Computed values

Task: estimate the PET-OMAD-S (machine-learned potential) result for Sc3In in Pm-3m (remark: without LO-TO splitting).
Answer: highest-frequency Γ mode without LO–TO splitting 224 cm-1

Q: What does GGA-PBEsol give for rock-salt HfC in Fm-3m?
A: The lattice constant a is 4.607 Å, the volumetric mass density is 12.94 g cm⁻³, the mean nearest-neighbour distance is 2.303 Å, the smallest first-neighbour distance of hafnium is 2.303 Å and the distance from Hf to its farthest first-shell neighbor is 2.303 Å.
When it is measured, a = 4.638 Å (fcc) and the density is 12.7 g/cm³ (cubic).

Q: What does LDA give for In2AlP3 in I-4m2?
A: The volume per atom is 23.0 Å³/atom.

Q: What does PW91 give for zinc-blende ZnS in F-43m (-0.8% uniaxial strain along [111])?
A: The E(ε) − E(0) is 0.491 meV atom⁻¹ and the uniaxial tensile stress (negative in compression) is -0.933 GPa.